Crystal	System	Theory	Remark	Stable charge with the Fermi level at the VBM of 4H-SiC [e]	Stable charge with the Fermi level at the CBM of 4H-SiC [e]
N_C defect near the polar-face SiO2/4H-SiC interface	in 4H-SiC, 1.5 Å from Si-face SiO2/4H-SiC(0001) interface 1, site coordinated by 4 Si	TASK	one site in one model; shallow levels aren't counted	1	0.00